## SeO2 (space group Pmc21), -1% biaxial strain in the (010) plane
HSE06+D3 results
length of lattice vector a: 5.020 Å
b: 4.529 Å
calculated density: 4.197 g/cm^3
nearest-neighbor distance averaged over all atoms: 1.675 Å
shortest O–neighbor distance in the first coordination shell: 1.618 Å
distance from O to its farthest first-shell neighbor: 1.788 Å
observed: unstrained SeO2 (selenolite, tetragonal, P42/mbc): density = 4.161 g/cm³ (299 K, X-ray diffraction)

## CoFe2Ni5 (space group Pmmm), -1.2% [001] uniaxial strain
GGA-PBEsol results
length of lattice vector a: 3.486 Å
b: 3.538 Å
unit-cell parameter c: 6.839 Å
calculated density: 9.136 g/cm^3
nearest-neighbor distance averaged over all atoms: 2.438 Å
shortest Co–neighbor distance in the first coordination shell: 2.429 Å